Computed values

crystal & system & functional & result \\
\hline
clean NiAl(110) & Hf atom (bonded to 4 N, and to Ni of the surface) of intact adsorbed Hf(NMe2)4, adsorbate coverage of 1.08 per nm² & r²SCAN+rVV10 & min. Hf-N bond distance 2.03 Å; largest bonded Hf–N distance 2.34 Å; length of the Hf-Ni bond to the substrate 2.68 Å; height relative to the topmost heavy atom of the surface before adsorption 2.5 Å \\
4H-carborundum & complex formed by the N interstitial and the N interstitial, 4H polytype, charge 0, C1 symmetry, local vibrational mode: the 3rd highest of 5 found about its light atoms & r²SCAN & ¹⁴N → ¹⁵N isotope shift of the harmonic frequency with both defect N atoms substituted -15.1 1/cm; Δν_harm (¹²C→¹³C, one C at 1.43 Å from defect N) -17.9 1/cm \\